Computed values

1. SrTl2SnCl6 (No. 146), lead dopant on a thallium site (Pb_Tl) (site 2 of 2), 1 out of 8: M08-HX calculated gap between filled and empty levels 3.523 eV, net spin moment of the cell 1 μB, largest spin moment on one atom 0.400 μB
2. Ti12C3ON2 (No. 35): MACE-MPA-0 (machine-learned potential) bulk modulus 194 GPa
3. Pb3O4 (No. 55), beryllium dopant on a lead site (Be_Pb) (site 2 of 2), 1 out of 12: HSE06 calculated widest gap near the Fermi level 2.169 eV, calculated gap between filled and empty levels 2.169 eV [measured: undoped Pb3O4 (red lead, P42/mbc): band gap 2.14 eV]
4. ordered Mg0.5Zn0.5O (100) surface (No. 51), t_film = 10.6 Å: r2SCAN+D4 electron affinity 2.3 eV
5. CdZrF6 (Fm-3m): HSEsol calculated band gap 8.1 eV
6. FeIr5 (010) surface (No. 8), t_film = 6.8 Å: HSE12s density of states within about 0.2 eV of the Fermi level 0.550 states/eV per atom, spin polarisation near the Fermi level -4.00 %, largest spin moment on one atom 3.873 μB
7. SrPtAgGa2 (P4/nmm), (100) surface, 8.8 Å film: r2SCAN+SOC (remark: doubtful) density of states within about 0.2 eV of the Fermi level 0.517 states/eV per atom
8. TiSn2S6, vanadium dopant on a tin site in a sheet, with 25% vanadium: PBEsol (remark: doubtful: the moment doesn't fit the electron count, so bands are partly filled on this k-mesh) density of states within about 0.4 eV of the Fermi level 0.313 states/eV per atom, spin polarisation near the Fermi level 41.66 %, net spin moment of the cell 0.886 μB, largest spin moment on one atom 0.715 μB
9. Ti4CrAlN2 (11-20) surface (No. 187), t_film = 5.9 Å: HSE06 (remark: doubtful) net magnetic moment 0.2 μB per atom
10. ordered Ga0.5Al0.5P0.75As0.25 (No. 6), neutral gallium antisite on the aluminum site (Ga_Al) (next to 2 As and 2 P), 32-atom host supercell: r²SCAN calculated widest gap near the Fermi level 1.706 eV, calculated gap between filled and empty levels 1.706 eV
11. ordered FrCl0.25Br0.75 (No. 221), sulfur dopant on a bromine site (S_Br), 1 out of 12: DD-r2SCANH calculated gap between filled and empty levels 4.349 eV, net spin moment of the cell 1 μB, largest spin moment on one atom 0.512 μB
12. Sr2PtCuAl4 (Pm): r²SCAN lattice constant a 4.188 Å, lattice constant b 7.286 Å, lattice constant c 6.130 Å, density 5.118 g/cm³, mean distance to the nearest neighbour 2.674 Å, mean distance from Sr to its 15 nearest neighbours 3.507 Å
13. VMoPt12Pd2 (No. 139): MS1 (remark: doubtful: it includes the strain energy of another functional's geometry) energy of mixing from VPt6Pd and MoPt6Pd in the P4/mmm structure -0.227 meV/atom
14. Ti4N3 (I4/mmm), (100) surface, 10.4 Å film: LDA work function 3.4 eV
15. RaB2SnO6 (No. 148), neutral tin-site vacancy (V_Sn), 40-atom host supercell: PBEsol0 calculated widest gap near the Fermi level 3.694 eV, net spin moment of the cell 4 μB, largest spin moment on one atom 0.395 μB
16. CaLa2HfO6 (No. 14): BEEF-vdW calculated smallest direct gap 4.322 eV
17. ZrV2B2 (100) surface (No. 139), t_film = 6.8 Å: HSE06 work function 4.2 eV
18. Sc6NiGa5 (Cmmm), (010) surface, 13.9 Å film: r2SCAN+rVV10 density of states within about 0.2 eV of the Fermi level 0.555 states/eV per atom
19. CaMgSb (100) surface (No. 139), t_film = 8.8 Å: HISS ionization potential 3.7 eV
20. ordered Cd0.75Zn0.25S (No. 38), neutral zinc antisite on the cadmium site (Zn_Cd) (site 1 of 2), 32 atoms per supercell, pure elements as reference: r2SCAN+SOC (remark: doubtful: it includes the strain energy of another functional's geometry) formation energy -0.2 eV
21. AgCdAlTe3 (010) surface (No. 8), t_film = 6.6 Å: HSE06 calculated band gap 1.9 eV
22. ordered MgSn0.5Si0.5P2 (100) surface (No. 82), t_film = 14.5 Å: N12-SX calculated band gap 1.8 eV
23. Cd6S5Se (Cm), neutral Cd vacancy (site 3 of 6), 36-atom cell: r²SCAN mean outward shift of the defect site's first shell of neighbours -0.094 Å, largest shift of a host atom 0.212 Å
24. ordered InP0.25As0.25Sb0.5 (No. 115), silicon dopant on an indium site (Si_In) (next to 2 P and 2 Sb), 1 out of 16: r²SCAN lattice constant a 4.440 Å, lattice constant c 12.41 Å, mean distance from the doped site to its 4 nearest neighbours 2.472 Å, change in volume per atom -1.447 %